Fr2PdBr5 (No. 123) by r2SCAN+rVV10 → volume 38 Å³ per atom
AgGeBO4 (I-4) by r²SCAN → volume 12 Å³ per atom
LaRh2PdGa4 (No. 166) by r²SCAN → volume 18 Å³ per atom
V5GaSi2 (No. 140) by r²SCAN → volume 13 Å³ per atom
MgIr4Ga3 (P4/mmm) by r²SCAN → volume 14 Å³ per atom
Nb5Bi4 (No. 87) by r²SCAN → volume 23 Å³ per atom
Fr2NbSCl5 (No. 107) by r2SCAN+rVV10 → volume 31 Å³ per atom
U3VSb5 (No. 193) by r²SCAN → volume 26 Å³ per atom